Ag2CrF6 in C2, No. 5 by r²SCAN+U → volume 14.1 Å^3/atom
Ba3FeO4 in P6_3/m, No. 176 by r²SCAN+U → volume 19.6 Å^3/atom